Q: What does r²SCAN give for anatase-type SnO$_2$?
A: The theoretical band-gap energy is 2.26 eV.
In experiments on SnO2 (tetragonal), the band gap is 3.6 eV (bulk value).